compound & system & method & remark & result \\
\hline
model SiOCH: methylated a-SiO$_{2}$, 2.8 Si-CH$_{3}$ nm⁻², 1.4 OH nm⁻² & reaction O-H* + Si(nPr)(OMe)3 → O-Si(nPr)(OMe)2* + MeOH (Si(nPr)(OMe)3 = trimethoxy(propyl)silane), surface cell area 1.45 nm² & r2SCAN+rVV10 & one patch of a glass that a learned potential made; the saddle covers only part of the step; the slab may have a lower form & Bader charge on the reacting H atom in the transition state 0.66 e; Bader charge on the reacting Si atom in the transition state 3.19 e \\
low-density a-InGaZnO$_{4}$ (ρ = 4.75 g/cm³) & O atom (bonded to 1 In and 2 Ga; 3.05 Å from the defect) at interstitial H (charge -1; as H on metal; nearest metals Ga at 1.6 Å, In at 2.3 Å, Zn at 2.7 Å, Ga at 3.0 Å and Ga at 3.0 Å) & HSE06 on r2SCAN geometries & such values missed their lab check; a learned potential made the glass; usually not the lowest form at this charge; includes a lasting rearrangement of the glass & electric quadrupole coupling constant C_Q of the O-17 nucleus 5.43 MHz \\